As2 Ba1 Ni2 [P-3m1] by AM05 -> ΔHf -0.55 eV atom⁻¹
V3NbN4 [I4/mmm] by PET-OMAD-S (machine-learned potential) -> ΔHf -1.15 eV atom⁻¹
Ba1 Cu1 Ge1 Sr1 [R3m] by hybrid DFT (HSE06) -> ΔHf -0.39 eV atom⁻¹
Mg1 N2 Ti1 [Pmmn] by DFT (r2SCAN) -> ΔHf -1.27 eV atom⁻¹
Ag1 F8 La2 [C2/m] by hybrid DFT (HSE06) -> ΔHf -3.35 eV atom⁻¹
Ag1 As1 Hg1 O4 [I-4] by hybrid DFT (HSE06) (remark: doubtful: two programs disagree under PBEsol) -> ΔHf -0.76 eV atom⁻¹
PdPtH6 [R-3] by r2SCAN+rVV10+SOC -> ΔHf 0.09 eV atom⁻¹
Se1 Te5 Ti3 [R3] by r2SCAN+rVV10 -> ΔHf -0.91 eV atom⁻¹